Calculated properties

Task: estimate the harmonic transition-state theory on optB88-vdW//rev-vdW-DF2 result for the reaction Ir(C2H4)2(Cp)* → Ir(cyclo[CCHCHCHCH])(C2H4)2* + H* on Ir(111) precovered with 1.9 (Cp) per nm² (1.61 nm² cell) (remark: the same calculation in rev-vdW-DF2 missed its lab check on clean surfaces' barriers; the layer has a lower arrangement that the search missed; the barrier may be too high, as the path starts above the reactants' lowest state; any barrier to entering the layer is left out; may be too fast, as any rise to the separated fragments isn't counted).
Answer: log10 of the unblocked reaction probability per gas-surface encounter at 300 °C (no blocking by the layer) 0.0